When AgOs2S2Cl (I4/mmm) is calculated with r²SCAN, the density is 8.15 g/cm³, the energy above competing phases is 291 meV/atom, the cohesive energy is 4.56 eV/atom and the states at Fermi level is 0.21 per eV per atom.
When Au$_{5}$Ag$_{3}$Pt$_{4}$ (No. 8) is calculated with r²SCAN, the density is 17.49 g/cm³, the energy above competing phases is 7 meV/atom, the cohesive energy is 4.08 eV/atom and the states at Fermi level is 0.39 per eV per atom.
When Au$_{4}$Y (No. 87) is calculated with r²SCAN, the density is 15.21 g/cm³, the energy above competing phases is -6 meV/atom, the cohesive energy is 4.18 eV/atom and the states at Fermi level is 0.30 per eV per atom.
We ran r²SCAN on VAl$_{2}$CuN$_{4}$ (No. 121) and found that its density is 4.37 g/cm³, its energy above competing phases is 133 meV/atom and its cohesive energy is 5.38 eV/atom.
When V$_{3}$O$_{10}$As (No. 115) is calculated with r²SCAN+rVV10, the density is 3.73 g/cm³, the energy above competing phases is 22 meV/atom and the cohesive energy is 5.50 eV/atom.
We ran r²SCAN+U+rVV10 on Cu$_{5}$O$_{5}$N (No. 2) and found that its density is 5.46 g/cm³ and its energy above competing phases is 102 meV/atom.
We ran r²SCAN on C40 TiSi$_{2}$ (No. 180) and found that its density is 4.12 g/cm³, its energy above competing phases is 38 meV/atom, its cohesive energy is 5.18 eV/atom and its states at Fermi level is 0.39 per eV per atom. When TiSi2 (Fddd) is measured, the density is 4.043 g/cm³.
We ran r²SCAN+rVV10 on Pt$_{2}$Sb$_{3}$Te (No. 6) and found that its density is 10.13 g/cm³, its energy above competing phases is 45 meV/atom, its cohesive energy is 4.32 eV/atom and its states at Fermi level is 0.32 per eV per atom.
We ran r²SCAN on VMgN$_{2}$ (No. 13) and found that its density is 4.57 g/cm³, its energy above competing phases is 23 meV/atom and its cohesive energy is 5.17 eV/atom.
We ran r²SCAN on WZnCaO$_{5}$ (No. 12) and found that its density is 4.53 g/cm³, its energy above competing phases is 149 meV/atom and its cohesive energy is 5.63 eV/atom.
When Mo$_{2}$MgO$_{5}$ (No. 63) is calculated with r²SCAN+U, the density is 4.89 g/cm³ and the energy above competing phases is 95 meV/atom.
When PaRbO$_{3}$ (No. 221) is calculated with r²SCAN, the density is 7.19 g/cm³, the energy above competing phases is -161 meV/atom and the cohesive energy is 6.49 eV/atom.
We ran r²SCAN on VNb$_{10}$CrAsTe$_{15}$ (No. 6) and found that its density is 6.90 g/cm³, its energy above competing phases is 38 meV/atom, its cohesive energy is 4.44 eV/atom and its states at Fermi level is 0.34 per eV per atom.
We ran r²SCAN+U on Al$_{2}$MnNiO$_{6}$ (No. 146) and found that its density is 4.87 g/cm³ and its energy above competing phases is 18 meV/atom.
We ran r²SCAN on Al$_{2}$Ag$_{3}$O$_{4}$ (No. 166) and found that its density is 7.15 g/cm³, its energy above competing phases is 29 meV/atom, its cohesive energy is 4.93 eV/atom and its states at Fermi level is 0.04 per eV per atom.
When ScCs$_{3}$As$_{2}$ (No. 72) is calculated with r²SCAN, the density is 4.01 g/cm³, the energy above competing phases is -28 meV/atom and the cohesive energy is 2.82 eV/atom.
When Zr$_{12}$Hg$_{4}$N$_{11}$ (No. 164) is calculated with r²SCAN, the density is 8.98 g/cm³, the energy above competing phases is 27 meV/atom, the cohesive energy is 6.14 eV/atom and the states at Fermi level is 0.37 per eV per atom.
We ran PBEsol on NiGaSn (R-3m) and found that its density is 7.98 g/cm³, its energy above competing phases is 51 meV/atom and its states at Fermi level is 0.35 per eV per atom.
When Au$_{2}$Sc (No. 139) is calculated with r²SCAN, the density is 13.27 g/cm³, the cohesive energy is 4.50 eV/atom and the states at Fermi level is 0.34 per eV per atom.
When Ga$_{3}$Ni$_{2}$Li$_{3}$ (No. 166) is calculated with r²SCAN, the density is 5.63 g/cm³, the cohesive energy is 3.16 eV/atom and the states at Fermi level is 0.322 per eV per atom.
We ran r²SCAN on Y2HfN3 (P-3m1) and found that its density is 8.21 g/cm³, its energy above competing phases is 10 meV/atom, its cohesive energy is 6.80 eV/atom and its states at Fermi level is 0.18 per eV per atom.
We ran r²SCAN+U+rVV10 on CuN$_{2}$O$_{6}$ (No. 92) and found that its density is 2.39 g/cm³ and its energy above competing phases is 61 meV/atom.
We ran r²SCAN on Ru3Nb5O16 (P1) and found that its density is 6.32 g/cm³, its energy above competing phases is 58 meV/atom, its cohesive energy is 6.33 eV/atom and its states at Fermi level is 0.09 per eV per atom.
We ran r²SCAN on ZrTiBCAs (P-3m1) and found that its density is 5.43 g/cm³, its energy above competing phases is 261 meV/atom, its cohesive energy is 6.21 eV/atom and its states at Fermi level is 0.17 per eV per atom.
When GaNi$_{2}$Ba$_{2}$P (No. 36) is calculated with r²SCAN, the density is 5.67 g/cm³, the energy above competing phases is 27 meV/atom, the cohesive energy is 3.95 eV/atom and the states at Fermi level is 0.77 per eV per atom.
We ran r²SCAN+rVV10 on Mg3Be4Te7 (P21) and found that its density is 4.45 g/cm³, its energy above competing phases is 38 meV/atom and its cohesive energy is 3.42 eV/atom.
When Hf$_{5}$PtMg$_{6}$I$_{36}$ (No. 150) is calculated with HSEsol, the density is 5.23 g/cm³ and the energy above competing phases is 1 meV/atom.
When Mg$_{4}$KTe$_{4}$I (No. 198) is calculated with r²SCAN+rVV10, the density is 3.74 g/cm³, the energy above competing phases is 84 meV/atom and the cohesive energy is 3.04 eV/atom.
When AlSc$_{2}$Te (No. 63) is calculated with r²SCAN, the density is 4.37 g/cm³, the energy above competing phases is 27 meV/atom, the cohesive energy is 4.36 eV/atom and the states at Fermi level is 0.67 per eV per atom.
We ran r²SCAN+rVV10 on BiBa$_{5}$I$_{5}$ (No. 12) and found that its density is 5.03 g/cm³, its energy above competing phases is 26 meV/atom, its cohesive energy is 3.61 eV/atom and its states at Fermi level is 0.43 per eV per atom.
When Au$_{3}$Ag$_{2}$Rb (No. 191) is calculated with r²SCAN, the density is 11.26 g/cm³, the energy above competing phases is 41 meV/atom, the cohesive energy is 2.95 eV/atom and the states at Fermi level is 0.25 per eV per atom.
When BaMg16Zn15Te32 (I-42m) is calculated with r²SCAN, the density is 4.55 g/cm³, the energy above competing phases is 43 meV/atom and the cohesive energy is 2.76 eV/atom.